When NiTeI2 (P2_1/m, No. 11) is calculated with r2SCAN+U+rVV10, the magnitude of the Ni spin magnetic moment with spin-orbit coupling is 1.34 Bohr magnetons.
When Li2AmO3 (Cmmm, No. 65) is calculated with r2SCAN meta-GGA, the magnitude of the Am spin magnetic moment with spin-orbit coupling is 4.50 Bohr magnetons and the total ms (with SOC) is 4.85 μB per formula unit.
We ran r2SCAN meta-GGA on Cs2Np2(PO4)F7 (P2_1/c, No. 14) and found that its magnitude of the Np spin magnetic moment with spin-orbit coupling is 2.46 Bohr magnetons and its total ms (with SOC) is 5.74 μB per formula unit.
We ran r2SCAN+U on FeW3(PO4)6 (P1, No. 1) and found that its magnitude of the Fe spin magnetic moment with spin-orbit coupling is 4.10 Bohr magnetons, its magnitude of the W spin magnetic moment with spin-orbit coupling is 0.42 Bohr magnetons and its total ms (with SOC) is 2.12 μB per formula unit.